PBEsol predicts that Ir2RhAl3 in P-3m1 (remark: doubtful: it includes the strain energy of another functional's geometry) has an energy of mixing from IrAl and RhAl in the Pm-3m structure of -0.483 meV/atom.